Calculated properties

Task: estimate the DFT-r2SCAN result for Ni9ZnSi2 in P4/mmm.
Answer: magnetisation μ0M 0.21 T and DOS spin polarization at EF -67 %

Task: estimate the r²SCAN+U result for PbInMoF₆ in P3̄1c.
Answer: magnetisation μ0M 0.21 T

Task: estimate the DFT-HSE06 result for NbVCTe₂ in P3m1.
Answer: theoretical band gap with SOC 0.00 eV

Task: estimate the DFT-r2SCAN result for Sc2CuZn3 in Pmm2.
Answer: occupation n_3d per Sc atom 2.1, occupied Sc 3d band centre relative to EF -1.76 eV, occupation n_3d per Cu atom 9.7, occupied Cu 3d band centre relative to EF -3.21 eV, occupation n_3d per Zn atom 9.9 and occupied Zn 3d band centre relative to EF -7.31 eV

Task: estimate the DFT-r2SCAN result for La₂MgSn₈ in P4/mmm.
Answer: ε2^inter(3 eV) 11 and ε2^inter(5 eV) 6.1

Q: What does DFT-r2SCAN give for ZrFe6Al6 in Immm?
A: The theoretical band-gap energy is 0.00 eV.

Task: estimate the DFT-r2SCAN result for Ca3Ta3WN8 in R-3m.
Answer: bulk modulus B0 194 GPa

Task: estimate the r²SCAN+rVV10 result for YHI₂ in R3m.
Answer: hole effective mass in the ab plane 1.3 mₑ and effective mass of holes in the c direction 0.78 mₑ